HISS predicts that interstitial H next to interstitial N in monoclinic HfO2 (P21/c) (net spin 1 μB at charge +1 and 0 μB at charge 0, in a metastable form at charge +1) (remark: one charge is never the lowest (negative U)) has a mass-weighted structural difference ΔQ = (Σ m$_i$ ΔR_i²)^½ between charge states +1 and 0 of 4.58 amu^½ Å and a largest shift in atomic position between the relaxed +1 and 0 charge states of 0.50 Å.